Calculated properties

| formula | symmetry | functional | result | experiment |
|---|---|---|---|---|
| Cs3AsTe3 | P21/c | r2SCAN+rVV10 | shear modulus G 7 GPa; E 17 GPa | - |
| Rb3Li4Mg4H5F10 | Cmmm | r2SCAN+rVV10 | shear modulus G 46 GPa; E 109 GPa | - |
| hexagonal InY<sub>3</sub>S<sub>2</sub> | P6<sub>3</sub>/mmc, no. 194 | DFT (r2SCAN) | shear modulus G 43 GPa; E 110 GPa | - |
| rhombohedral SnCl<sub>3</sub> | R-3c, no. 167 | r2SCAN+rVV10 | shear modulus G 12 GPa; E 29 GPa | - |
| monoclinic Mg<sub>10</sub>N | C2/m, no. 12 | DFT (r2SCAN) | shear modulus G 24 GPa; E 61 GPa | - |
| CoCu3Be4 | Im-3m | DFT (r2SCAN) | shear modulus G 95 GPa; E 238 GPa | - |
| InAsS4 | I-4 | DFT (r2SCAN) | shear modulus G 11 GPa; E 27 GPa | - |
| monoclinic YAsO<sub>3</sub> | P2<sub>1</sub>/c, no. 14 | DFT (r2SCAN) | shear modulus G 54 GPa; E 138 GPa | - |
| tetragonal VCrMnO<sub>6</sub> | P-42<sub>1</sub>m, no. 113 | r2SCAN+U | shear modulus G 113 GPa; E 293 GPa | - |
| LiMg4Pd4GeSb3 | R3m | DFT (PBEsol) | shear modulus G 35 GPa; E 92 GPa | - |
| hexagonal Al<sub>3</sub>Ag<sub>2</sub>Pr | P6/mmm, no. 191 | DFT (PBEsol) | shear modulus G 56 GPa; E 140 GPa | - |
| B2 TcV | - | DFT (PBEsol) | shear modulus G 135 GPa; E 348 GPa | - |
| tetragonal Sn<sub>5</sub>SrBa<sub>4</sub>O<sub>15</sub> | P4/mmm, no. 123 | r2SCAN+rVV10 | shear modulus G 105 GPa; E 260 GPa | - |
| monoclinic AgBa<sub>4</sub>Li<sub>2</sub>NaB<sub>4</sub>S<sub>12</sub> | P2<sub>1</sub>, no. 4 | DFT (r2SCAN) | shear modulus G 14 GPa; E 37 GPa | - |
| tetragonal In<sub>4</sub>LaRbI<sub>8</sub> | I-4, no. 82 | r2SCAN+rVV10 | shear modulus G 6 GPa | - |
| HfZrS6 | Pm | r2SCAN+rVV10 | shear modulus G 27 GPa; E 68 GPa | - |
| cubic AuSr<sub>2</sub>Sb | Fm-3m, no. 225 | r2SCAN+rVV10 | shear modulus G 26 GPa; E 64 GPa | - |
| hexagonal dilithium peroxide | P-62m, no. 189 | DFT (r2SCAN) | shear modulus G 47 GPa; E 119 GPa | - |
| bixbyite Ti2O3 | Ia-3 | r2SCAN+U | shear modulus G 65 GPa; E 175 GPa | Ti2O3 (R-3c): shear modulus = 94.5 GPa |
| tetragonal InMgSb | P4/nmm, no. 129 | r2SCAN+rVV10 | shear modulus G 18 GPa; E 46 GPa | - |
| tetragonal Cu<sub>2</sub>BaO<sub>4</sub> | I4<sub>1</sub>/a, no. 88 | r2SCAN+U | shear modulus G 31 GPa; E 85 GPa | - |
| triclinic Hf<sub>15</sub>SrO<sub>31</sub> | P1, no. 1 | DFT (r2SCAN) | shear modulus G 87 GPa; E 227 GPa | - |
| Sc7MoN8 | Cmmm | DFT (PBEsol) | shear modulus G 175 GPa; E 421 GPa | - |
| BaTe2O4F2·H2O | C2/c | r2SCAN+rVV10 | shear modulus G 19 GPa; E 48 GPa | - |